Calculated properties

DD-PBE0 on HSE06 geometries gives an Al–H defect pair (Al_Hf–H_i) in monoclinic HfO2 (charge +1, spin 1/2, about C1 symmetry, nucleus: O with 1 Al at 1.99 Å and 3 Hf at 2.21 to 2.61 Å, 2.47 Å from the atom with the most spin) (remark: a lower, rearranged state exists) an isotropic ¹⁷O hyperfine coupling a of -20.3 MHz, an axial ¹⁷O hyperfine coupling b (A∥ = a + 2b) of -19.9 MHz, a quadrupole coupling eQVzz/h of ¹⁷O of -2.31 MHz and a net spin on the atom (in its Voronoi cell) of 0.119 electrons. RPBE on rescaled r2SCAN geometries predicts that a pair of substitutional aluminum (replacing iridium) and interstitial hydrogen atoms in cubic Ir (Fm-3m) (periodic simulation cell of 108 sites) (remark: not checked against measurements; only an order of magnitude, with no vibrational entropy) has a log10 of the equilibrium pairing constant (the pairs' concentration over the product of the lone atoms', all per host atom, in dilute solution at 100 °C) of 2.0 and a log10 of the equilibrium pairing constant (the pairs' concentration over the product of the lone atoms', all per host atom, in dilute solution at 400 °C) of 1.8. r²SCAN gives an O atom (bonded to 4 In; 3.43 Å from the defect) at interstitial H (charge -1; as a hydroxyl; nearest metals In at 2.7 Å, In at 2.7 Å, In at 2.8 Å, In at 3.0 Å and In at 3.1 Å) in am-In2O3 (remark: not checked against measurements; a learned potential made the glass; it may ionize in a larger cell; metals trap two of the electrons, and in HSE06 such forms are almost never as stable as charge +1; without the cell's charged background, about 0.2 eV higher per unit of positive charge; with the core hole its sign may differ) an initial-state O 1s binding-energy shift (relative to its element's mean in the defect-free film) of 0.62 eV and an initial-state O 1s binding-energy shift (relative to the same atom without the defect) of -0.20 eV. HSE06 on r2SCAN geometries gives an O atom (bonded to 1 In and 3 Zn; to 1 In and 2 Zn without the defect; 2.60 Å from the defect) at an O vacancy holding one H (charge -1; as H on metal; the missing O was bonded to 1 Ga and 2 Zn; nearest metals Ga at 1.5 Å, Zn at 1.7 Å, Zn at 1.8 Å, Zn at 2.7 Å and Ga at 3.3 Å) in amorphous In-Ga-Zn oxide (In:Ga:Zn = 1:3:6) (remark: such values missed their lab check; a learned potential made the glass; metals trap two of the electrons, and in HSE06 such forms are almost never as stable as charge +1) a quadrupole coupling C_Q of ¹⁷O of 2.39 MHz. PBE0-D3(BJ)//ωB97X-D3(BJ) gives the gas-phase dissociative ionization e⁻ + NbO(OMe)2 → NbO(OMe) + OCH3⁺ (rearranged) + 2 e⁻ (remark: not checked against measurements) a thermochemical threshold energy at 0 K of 12.06 eV. ωB97M-V//ωB97X-D3(BJ) predicts that the gas-phase dissociative ionization e⁻ + GeMeEt → GeMe + C2H5⁺ + 2 e⁻ (remark: not checked against measurements) has a thermochemical threshold energy at 0 K of 10.54 eV. r2SCAN+rVV10 gives a single In adatom on the Cu(111) surface (adsorbed without reacting with the surface) (remark: this method missed its lab check) a binding energy against the free atom (positive if bound) of 2.93 eV. PBEsol gives non-polar orthorhombic (Pbcn) Hf0.5Zr0.5O2 with Al on 12.5% of the cation sites and Ta on 12.5% of the cation sites (stress-free, one quasi-random Hf12Zr12Al4Ta4O64 cell) (remark: not checked against measurements) an energy relative to the polar Pca21 phase of 10.4 meV per formula unit. LAK on r2SCAN geometries predicts that an In atom (bonded to 6 O at 2.08 to 2.52 Å) in amorphous oxide with a metal composition of In:Ga:Zn = 10:1:1 (sample 3, generated by quenching, no defect introduced) (remark: such values missed their lab check, which had only other elements; a learned potential made the glass) has a quadrupole coupling C_Q of ¹¹⁵In of -232 MHz. harmonic transition-state theory on RPBE//rev-vdW-DF2 gives the reaction SiH3* → SiH2* + H* on Mo/Si-terminated tetragonal MoSi2(110) a log10 of the forward rate constant in s⁻¹ (200 °C) of 11.3, a log10 of the forward rate constant in s⁻¹ (300 °C) of 11.7, a log10 of the forward rate constant in s⁻¹ (400 °C) of 12.0 and a log10 of the backward rate constant in s⁻¹ (300 °C, per site at unit coverages) of 9.3. PBE0-D3(BJ)//ωB97X-D3(BJ) gives dissociative ionization of gaseous MoOBr3 into MoBr3 + O⁺ + 2 e⁻ by electron impact (remark: not checked against measurements) a thermochemical threshold energy at 0 K of 19.70 eV. harmonic transition-state theory on rev-vdW-DF2 gives the decomposition of surface-bound MoOI to surface-bound MoO and iodine adatom on Mo(110) (remark: this method missed its lab check on barriers) a log10 of the forward rate constant in s⁻¹ (200 °C) of 9.0, a log10 of the forward rate constant in s⁻¹ (300 °C) of 9.6, a log10 of the forward rate constant in s⁻¹ (400 °C) of 10.1 and a log10 of the backward rate constant in s⁻¹ (300 °C, per site at unit coverages) of 11.7. LAK on r2SCAN geometries gives a Zn atom (bonded to 4 O; 2.51 Å from the defect) at interstitial H (charge -1; as a hydroxyl; nearest metals Zn at 2.5 Å, Ga at 2.6 Å, In at 2.7 Å, Zn at 2.8 Å and Ga at 3.0 Å) in low-density a-InGaZnO4 model with ρ = 5.53 g·cm⁻³ (remark: such values missed their lab check; a learned potential made the glass; the structure isn't a minimum in HSE06; metals trap two of the electrons, and in HSE06 such forms are almost never as stable as charge +1; includes a lasting rearrangement of the glass) a quadrupole coupling C_Q of ⁶⁷Zn of -14.0 MHz. LAK on r2SCAN geometries gives an O atom (bonded to 4 Zn; 3.26 Å from the defect) at an O vacancy (charge 0; the missing O was bonded to 2 Ga and 2 Zn; nearest metals Zn at 1.7 Å, Ga at 1.8 Å, Ga at 1.8 Å, Zn at 2.6 Å and Zn at 3.1 Å) in amorphous oxide of Ga and Zn in the atomic ratio 1:1 (remark: such values missed their lab check; a learned potential made the glass) a quadrupole coupling C_Q of ¹⁷O of 1.54 MHz. RPBE + defect scattering theory predicts that a substitutional Si impurity (Si_Ru) in hexagonal Ru (P6_3/mmc) has a residual resistivity in the dilute limit (averaged over directions) of 7.65 μΩ cm per at.%. r2SCAN+rVV10 predicts that the reaction O-H* + HfCl4 → O-HfCl3* + HCl on amorphous Si2N2O with surface coverages of 1.7 nm⁻² for NH2, 3.4 nm⁻² for OH and 3.4 nm⁻² for NH (simulation cell cross-section 1.18 nm²) (remark: this method missed its lab check on barriers; includes a surface proton's move; its edge-sharing tetrahedra may be unusually reactive; one patch of a glass that a learned potential made; the saddle may be that of another motion; the slab has a lower form) has an activation barrier (from the adsorbed state) of 0.98 eV.